Cu3Pd2 [R-3m, no. 166] by r2SCAN => density 10.29 g/cm3, ΔE vs. competing phases 57 meV/atom, cohesive energy (E_coh) 4.04 eV atom⁻¹, electronic density of states at the Fermi level N(EF) 0.43 per eV per atom
Ta3W [Immm], dilute Cu solute by r2SCAN => E_bind(Cu–vac) 0.42 eV
Pb3Na2I8 [C2/m, no. 12] by r²SCAN+rVV10 => density 5.25 g/cm3, ΔE vs. competing phases 29 meV/atom, cohesive energy (E_coh) 2.72 eV atom⁻¹
PtBaGe [P213, no. 198] by r2SCAN => net magnetic moment μ 0.00 μB per atom
GaBa3N3 [P63/m, no. 176] by r2SCAN => average volume per atom 22.9 Å³ per atom
ZnRu2U [P4/mmm, no. 123] by PBEsol => formation enthalpy -0.31 eV atom⁻¹
OsMoV2 [Fm-3m, no. 225] by r2SCAN => particle elongation (Gibbs–Wulff construction) 1, particle flatness (Wulff model) 1, relative area of the most exposed facet family in the Wulff construction 43 %, Wulff-shape surface energy Σγ_hkl A_hkl/ΣA_hkl 3.364 J/m^2, formation energy ΔEf for a 5 nm crystallite -0.010 eV atom⁻¹, Wulff crystal sphericity 0.97
Bi2Mg4O9 [P-3c1], Ti on Bi's site by the study of a defect (r²SCAN, against HSE06's band edges) => E_form (mid-gap Fermi level, growth conditions favoring the defect) 1.51 eV
ReSc6O12 [R-3, no. 148] by r²SCAN+rVV10 => average volume per atom 11.2 Å³ per atom
InGeSe [R-3m, no. 166] by r2SCAN => density 5.23 g/cm3, ΔE vs. competing phases 5 meV/atom, cohesive energy (E_coh) 3.38 eV atom⁻¹
Pt3CuAs8 [R-3] by r²SCAN+rVV10 => density 9.68 g/cm3, ΔE vs. competing phases 48 meV/atom, cohesive energy (E_coh) 4.32 eV atom⁻¹, electronic density of states at the Fermi level N(EF) 0.31 per eV per atom
BiBaO2Cl [Cmcm, no. 63] by r²SCAN+rVV10 => density 6.38 g/cm3, ΔE vs. competing phases -61 meV/atom, cohesive energy (E_coh) 4.63 eV atom⁻¹
GaInZnO4 [Imma, no. 74] by HSE06 => theoretical band-gap energy 3.38 eV [experiment: GaInZnO4 (R-3m): band gap = 3.5 eV (single crystal)]
V4W5Mo2 [C2/m], (100) surface, slab: large by BEEF-vdW, on RPBE's structures => H2O adsorption energy (BEEF-vdW) -0.77 eV, NH3 adsorption energy (BEEF-vdW) -0.91 eV, E_ads(H2O) − E_ads(NH3) (BEEF-vdW) 0.144 eV
LuWN3 [C2/c] by r2SCAN => density 8.91 g/cm3, ΔE vs. competing phases -76 meV/atom, cohesive energy (E_coh) 6.50 eV atom⁻¹
NiLa2Si2 [C2/m, no. 12], non-spin-polarized by r2SCAN => density 5.81 g/cm3, cohesive energy (E_coh) 5.13 eV atom⁻¹, electronic density of states at the Fermi level N(EF) 0.438 per eV per atom